Q: What does r2SCAN+rVV10 with HSE06 band edges give for P4mm BaTiO3(110) on Cmce BaB2Se6(001)?
A: The valence-band edge of the film above that of the substrate is -2.05 eV and the conduction-band edge of the film above that of the substrate is -1.36 eV.

Q: What does r2SCAN give for ordered TiGe₀.₂₅Si₁.₇₅(312) in I2₁2₁2₁, #24?
A: The surface formation energy is 1.76 J/m2.

Task: estimate the r2SCAN+rVV10 with HSE06 band edges result for the C2/m zinc metavanadate (001)/P4₂/mbc palladium(II) selenide (100) interface.
Answer: valence-band edge of the film above that of the substrate -1.79 eV and conduction-band edge of the film above that of the substrate 0.881 eV

Task: estimate the r2SCAN+rVV10 with HSE06 band edges result for Mo0.75W0.25S2 on PtSeS.
Answer: conduction-band edge of the top layer above that of the bottom layer 0.517 eV

Q: What does r2SCAN+rVV10 give for Pm3̄m TaIr₃(111) grown on Fm3̄m palladium(111)?
A: The W_sep is 4.98 J/m2, the shortest interatomic distance across the interface is 2.71 angstrom and the contact potential difference Φ(film) − Φ(substrate) is 0.0913 eV.

Task: estimate the r2SCAN+rVV10 result for V₆Cr₅Co in Immm, #71.
Answer: site magnetic moment (max.) 1.40 μB, Js 0.16 T and modulus of the electron spin polarization P(EF) 52 %

Q: What does r2SCAN+rVV10 with HSE06 band edges give for I-4 ZnGa2Se4(100) on P63mc InN(10-10)?
A: The valence-band edge of the film above that of the substrate is -0.186 eV and the conduction-band edge of the film above that of the substrate is 1.56 eV.

Task: estimate the r2SCAN+rVV10 with HSE06 band edges result for P63/mmc YSF(10-10) on Fd-3m Ge(110).
Answer: valence-band edge of the film above that of the substrate -2.43 eV and conduction-band edge of the film above that of the substrate 0.436 eV